HfO8Zr3 (Amm2, orthorhombic) by DFT-PBE (remark: doubtful) => directionally averaged hole effective mass (harmonic mean) 1.579 m_0
Ga4SeTe3 (P3m1, trigonal), +1% strain applied along the [0001] axis by DFT-r2SCAN => directionally averaged hole effective mass (harmonic mean) 0.278 m_0
trigonal F6GeK2, -0.75% strain applied along the [0001] axis by DFT (LDA) (remark: doubtful) => directionally averaged hole effective mass (harmonic mean) 4.661 m_0
MgCdSnGeO6 (R3), +2% uniaxial strain along [1-100], other dimensions held by RPBE => directionally averaged hole effective mass (harmonic mean) 2.091 m_0
InAlN2 (P3m1), on the lattice of GaAlN2 by DFT-PBE => directionally averaged hole effective mass (harmonic mean) 0.729 m_0
In3GaSe4 (Cm) by PBE+D3(BJ) => directionally averaged hole effective mass (harmonic mean) 0.118 m_0, Voigt–Reuss–Hill shear modulus 15.47 GPa, Hill Young's modulus EH 39.13 GPa, isotropic Poisson ratio (VRH) 0.265
O6PbSrTi2 (Pmm2, orthorhombic), +2.4% strain applied along the [010] axis by DFT-PBE (remark: doubtful) => directionally averaged hole effective mass (harmonic mean) 1.465 m_0
In5AlSb6 (P-4m2), at 6 GPa by DFT (LDA) => directionally averaged hole effective mass (harmonic mean) 0.059 m_0